Simulation summary

Calculations on W2MoTe6 (tungsten molybdenum telluride) (space group No. 156) with r2SCAN and r2SCAN+rVV10 yield a refractive indices for light polarised (across c) of 4.165 and a refractive indices for light polarised (along c) of 2.606.